First-principles data

Within r2SCAN+rVV10, the etch step PF3(g) → F (on 2 Ga) + PF2 (on 1 Ga and 1 O), with the surface's Ga-O parted (PF3 breaking its P-F bond) on bare β-Ga2O3(010) (1.37 nm² cell) (remark: the surface is metastable, as it has a lower form) is found to have an E_HOMO − E_vac of the slab before reaction of -6.44 eV, a position of the slab's lowest empty level prior to reaction, with the vacuum level set to zero of -4.57 eV and an out-of-plane dipole change per cell with the reaction products still adsorbed (relative to the surface before reaction, positive outwards) of 0.06 e Å.
Within r2SCAN+rVV10, the etch step (*O)2SiF2 + HF(g) + HF(g) → (*O)SiF3 + *OH + HF(g) (HF breaking the Si-O back bond, with a second HF as the proton's relay; once the site has reacted with 1 HF) on amorphous SiO2 with 1.4 free OH per nm² (at the Si that starts bonded to F at 1.58, F at 1.58, O at 1.59 and O at 1.61 Å, whose 1.59 Å bond breaks, 1.45 nm² cell) (remark: one patch of a glass that a learned potential made; one site of one small amorphous model; the surface is metastable, as it has a lower form) is found to have an E_HOMO − E_vac of the slab before reaction of -8.19 eV and a position of the slab's lowest empty level prior to reaction, with the vacuum level set to zero of -2.19 eV.
Within r2SCAN+rVV10, the etch step *PH2 + *PH → *P + PH3(g) (PH3 forming from PH2 and a neighbouring PH; once the site has reacted with 3 HF) on bare GaP(110) (1.25 nm² cell) (remark: its k-points omit Γ, so the gap may be too wide; the product's form varies between like surfaces) is found to have an E_HOMO of the reacted slab (E_vac = 0, any gas product removed) of -6.39 eV and a vacuum-referenced energy of the slab's lowest unoccupied state after reaction and desorption of any volatile product of -4.60 eV.
Within r2SCAN+rVV10, the reaction O-H* + MoO2Cl2 → O-MoO2Cl* + HCl (first ligand exchange) on (-111) surface of monoclinic HfO2, hydroxylated with 2.3 terminal and 2.3 bridging OH plus 2.3 H2O per nm² (simulation cell of area 1.31 nm²) is found to have an E_HOMO − E_vac of the slab before the reaction step of -6.56 eV and a slab ε_LUMO referenced to the vacuum level (before reaction) of -1.74 eV.
Within r2SCAN+rVV10, the etch step CF4(g) → CF3 (near the surface, with no covalent bond to it) + F (on 1 Cu), with the surface's Cu-Cu and Cu-Cu formed (CF4 breaking its C-F bond) on clean Cu2O(111) surface (in-plane cell area of 1.24 nm²) (remark: the surface is metastable, as it has a lower form) is found to have an E_HOMO − E_vac of the slab before reaction of -5.20 eV, a position of the slab's lowest empty level prior to reaction, with the vacuum level set to zero of -4.31 eV and a dipole change Δμ per cell along the outward surface normal (TS minus starting surface) of -0.08 e Å.
The reaction O-H* + O-Ta(OH)4* → (O)2Ta(OH)3* + H2O (condensation; following O-H* + TaCl5 → O-TaCl4* + HCl and then O-TaCl4* + H2O → O-TaCl3(OH)* + HCl and then O-TaCl3(OH)* + H2O → O-TaCl2(OH)2* + HCl and then O-TaCl2(OH)2* + H2O → O-TaCl(OH)3* + HCl and then O-TaCl(OH)3* + H2O → O-Ta(OH)4* + HCl; the grafted Ta is bonded to one O and two OH of the surface) on hydroxylated α-Al2O3(0001), with 15.3 bridging OH per nm² (1.37 nm² cell) was studied in r2SCAN+rVV10, where its vacuum-referenced highest occupied level of the reacted slab once any volatile product has desorbed equals -5.89 eV, its vacuum-referenced LUMO level of the slab after the step and desorption of any gaseous product equals -1.17 eV and its μ_after − μ_before for the surface in this step (per cell, outward component, without any gaseous product) equals 0.17 e Å.
The reaction Si-H* + PO(OMe)3 → Si-PO(OMe)2* + MeOH (ligand exchange on a hydrogen-ended surface) on Si(100)-(2×1), with one H on each dimer atom (1.18 nm² cell) was studied in r2SCAN+rVV10 (remark: its k-points omit Γ, so the gap may be too wide), where its E_HOMO − E_vac of the slab before the reaction step equals -5.26 eV, its slab ε_LUMO referenced to the vacuum level (before reaction) equals -3.56 eV and its vacuum-referenced highest occupied level of the reacted slab once any volatile product has desorbed equals -4.91 eV.
The etch step (*N)2(*NH)Si(NH2) + HF(g) + NH3(g) → (*N)(*NH)SiF(NH2) + *NH + NH3(g) (HF breaking the Si-N back bond (to *N), with NH3 as the proton's relay) on amorphous Si3N4 slab bearing 4.3 NH2 and 4.3 NH per square nanometer of surface (Si center with Si-N distances of 1.71, 1.71, 1.81 and 1.85 Å before reaction, 1.81 Å bond cleaved, 1.16 nm² simulation cell) was studied in r2SCAN+rVV10 (remark: its edge-sharing tetrahedra may be unusually reactive; one patch of a glass that a learned potential made; one site of one small amorphous model; the surface is metastable, as it has a lower form), where its E_HOMO of the reacted slab (E_vac = 0, any gas product removed) equals -4.89 eV, its vacuum-referenced energy of the slab's lowest unoccupied state after reaction and desorption of any volatile product equals -0.92 eV and its outward dipole difference per cell, μ_final − μ_initial, between the surfaces after and before the step, with any gaseous product desorbed equals -0.19 e Å.